First-principles data

Ca1 Mg3 N4 Si1 (I41/a, no. 88), Mg monovacancy, Wyckoff position 16f (0.02, 0.09, 0.06); HSE06 (remark: further charges may be stable); transition level (4+/3+) above E_v: 0.44 eV; transition level (4+/3+) below E_c: 3.26 eV; triple donor level (3+/2+) above E_v: 0.52 eV; triple donor level (3+/2+) below E_c: 3.18 eV; transition level (2+/1-) above E_v: 0.84 eV; transition level (2+/1-) below E_c: 2.86 eV
AgCu3O2 (R-3m), Sr on Ag's site; HSE06 (remark: further charges may be stable); donor level (1+/0) above E_v: 1.78 eV; donor level (1+/0) below E_c: 0.17 eV